Calculated properties

1. scandium-doped wurtzite AlN (29.2% of cation sites), stress-free, one quasi-random Al34Sc14N48 cell: LDA (remark: the same calculation in r2SCAN+rVV10 missed its lab check) thickness coupling coefficient kt² 21.4 %
2. beryllium-doped wurtzite ZnO (8.33% of cation sites), (0001) film at 0% biaxial strain, one quasi-random Zn44Be4O48 cell: PBEsol (remark: not checked against measurements) thickness coupling coefficient kt² 6.4 %
3. gallium-doped wurtzite Al0.67Sc0.33N (8.33% of cation sites), (0001) film at +3% biaxial strain, one quasi-random Al28Sc16Ga4N48 cell: r²SCAN (remark: the same calculation in r2SCAN+rVV10 missed its lab check) thickness coupling coefficient kt² 35.9 %
4. wurtzite GaN with La on 33.3% of the cation sites, (0001) film at -1% biaxial strain, one quasi-random Ga32La16N48 cell: r²SCAN (remark: not checked against measurements) thickness coupling coefficient kt² 1.0 %